{"compound": "SnSc2Te4", "space_group": "C2/m", "system": "at 300 K", "method": "r2SCAN+rVV10", "lattice contribution to the thermal conductivity along a within one grain of size 100 nm [W/(m K)]": 0.82, "b-axis lattice thermal conductivity of a single 100 nm grain [W/(m K)]": 1.4, "κ_L along c in a single 100 nm grain [W/(m K)]": 0.90}
{"compound": "In3BiSr2O8", "space_group": "R3m", "method": "r²SCAN", "remark": "signs depend on the cell's orientation", "second harmonic generation (SHG) coefficient d33 [pm/V]": 10.5, "second harmonic generation (SHG) coefficient d31 [pm/V]": 1.66, "second harmonic generation (SHG) coefficient d22 [pm/V]": 1.05}